α-quartz GeO2 (space group P3121, No. 152), Al-vacancy pair (Al_Ge–V_O), charge 0, spin 1/2, about C1 symmetry, nucleus: Ge with 4 O at 1.73 to 1.75 Å, 3.17 Å from the atom with the most spin
functional: DD-PBE0 on HSE06 geometries
quadrupole coupling eQVzz/h of ⁷³Ge: 10.6 MHz
net spin on the atom (in its Voronoi cell): 0.012 electrons